First-principles data

S at the Σ3 (110) twist grain boundary in bcc Mo (substituting for Mo, 4.75 solute atoms per nm²) was studied in r2SCAN + Landauer transport (remark: this method missed its lab check on pure metals' clean boundaries; the solute changed the boundary's structure; may not be converged), where its specific resistance added to the clean boundary's equals 0.24 fΩ m², its specific resistance equals 1.00 fΩ m², its mean electron reflection probability equals 53.7 % and its Landauer conductance per area equals 0.5366 ×10¹⁵ S/m².
Within LAK + Landauer transport, N at the (10-12)[1-210] symmetric tilt grain boundary in hcp Ru (interstitial, 5.84 solute atoms per nm²) (remark: the same calculation in r2SCAN missed its lab check on pure metals' clean boundaries; may not be converged) is found to have a specific resistance added to the clean boundary's of 0.067 fΩ m², a specific resistance of 0.617 fΩ m², a mean electron reflection probability of 51.9 % and a Landauer conductance per area of 0.8410 ×10¹⁵ S/m².
aluminum at a Σ3 (112)[1-10] symmetrical tilt grain boundary in face-centered cubic iridium (substituting for Ir, 1.38 solute atoms per nm²) was studied in r2SCAN + Landauer transport (remark: this method missed its lab check on pure metals' clean boundaries; may not be converged), where its specific resistance added to the clean boundary's equals 0.077 fΩ m², its specific resistance equals 0.652 fΩ m², its mean electron reflection probability equals 56.5 % and its Landauer conductance per area equals 0.8667 ×10¹⁵ S/m².
Within r2SCAN + Landauer transport, the CsCl-type RuAl Σ3 (112)[1-10] symmetric tilt boundary with Sn replacing Al (2.29 solute atoms per nm²) (remark: this method missed its lab check on pure metals' clean boundaries; may not be converged) is found to have a specific resistance added to the clean boundary's of -0.028 fΩ m², a specific resistance of 0.627 fΩ m², a mean electron reflection probability of 46.2 % and a Landauer conductance per area of 0.7363 ×10¹⁵ S/m².
interstitial S at the asymmetric 52.2° grain boundary (3 -4 0)/(2 -11 10) (Σ75) in fcc Cu (site ranked 1 of 62 from the most stable by a learned potential, 1.04 solute atoms per nm²) was studied in r2SCAN + Landauer transport (remark: this method missed its lab check on pure metals' clean boundaries; the solute changed the boundary's structure), where its specific resistance added to the clean boundary's equals 0.111 fΩ m², its specific resistance equals 0.307 fΩ m², its mean electron reflection probability equals 26.4 % and its Landauer conductance per area equals 0.8600 ×10¹⁵ S/m².
Within r2SCAN + Landauer transport, O solute at the fcc Rh Σ7 (321)[-111] STGB (interstitial, 3.7 solute atoms per nm²) (remark: this method missed its lab check on pure metals' clean boundaries; the solute changed the boundary's structure; may not be converged) is found to have a specific resistance added to the clean boundary's of -0.059 fΩ m², a specific resistance of 0.444 fΩ m², a mean electron reflection probability of 50.7 % and a Landauer conductance per area of 1.140 ×10¹⁵ S/m².
Cl substituting for Sc at the Σ5 (310)[001] symmetric tilt grain boundary in L12 Al3Sc (0.95 solute atoms per nm²) was studied in LAK + Landauer transport (remark: the same calculation in r2SCAN missed its lab check on pure metals' clean boundaries; may not be converged), where its specific resistance added to the clean boundary's equals 0.26 fΩ m², its specific resistance equals 2.07 fΩ m², its mean electron reflection probability equals 54.5 % and its Landauer conductance per area equals 0.2631 ×10¹⁵ S/m².
the N interstitial at the (110) twin boundary of MnP-type NiSi (1.47 solute atoms per nm²) was studied in r2SCAN + Landauer transport (remark: this method missed its lab check on pure metals' clean boundaries), where its specific resistance added to the clean boundary's equals 0.23 fΩ m², its specific resistance equals 1.40 fΩ m², its mean electron reflection probability equals 45.8 % and its Landauer conductance per area equals 0.3280 ×10¹⁵ S/m².
interstitial C at the Σ5 (310)[001] symmetric tilt grain boundary in fluorite CoSi2 (1.12 solute atoms per nm²) was studied in LAK + Landauer transport (remark: the same calculation in r2SCAN missed its lab check on pure metals' clean boundaries; a lower structure may exist; may not be converged), where its specific resistance added to the clean boundary's equals 1.05 fΩ m², its specific resistance equals 3.52 fΩ m², its mean electron reflection probability equals 73.5 % and its Landauer conductance per area equals 0.2088 ×10¹⁵ S/m².
Within PBEsol + Landauer transport, P substituting for Ni at the Σ3 (111)[1-10] symmetric tilt grain boundary in CsCl-type NiAl (3.52 solute atoms per nm²) (remark: the same calculation in r2SCAN missed its lab check on pure metals' clean boundaries; may not be converged) is found to have a specific resistance added to the clean boundary's of 0.417 fΩ m², a specific resistance of 1.10 fΩ m², a mean electron reflection probability of 54.4 % and a Landauer conductance per area of 0.4958 ×10¹⁵ S/m².
Within PBEsol + Landauer transport, Mg on the Cu site at the (101)[010] symmetric tilt grain boundary of θ-CuAl₂ (1.08 solute atoms per nm²) (remark: the same calculation in r2SCAN missed its lab check on pure metals' clean boundaries; a lower structure of the clean boundary exists; may not be converged) is found to have a specific resistance added to the clean boundary's of 0.030 fΩ m², a specific resistance of 0.668 fΩ m², a mean electron reflection probability of 40.3 % and a Landauer conductance per area of 0.6035 ×10¹⁵ S/m².